Computed values

1. V3Cr2Al (P4/mmm): PET-OMat-S (machine-learned potential) E_form -0.12 eV atom⁻¹
2. Na4ZnBi2 (R-3m): PET-MAD-S 1.6+D3(BJ) (machine-learned potential) E_form -0.38 eV atom⁻¹